Computed values

We ran PET-OMat-S (machine-learned potential) on tetragonal BaSc2SnO6 (No. 123) and found that its lowest optical phonon frequency at Γ (imaginary shown as negative) is -168.6 cm⁻¹.

We ran PET-OMAD-S (machine-learned potential) on trigonal HgZn2SeTe2 (No. 156) (under biaxial strain of +3% in the (10-10) plane) and found that its lowest optical phonon frequency at Γ (imaginary shown as negative) is 28.28 cm⁻¹.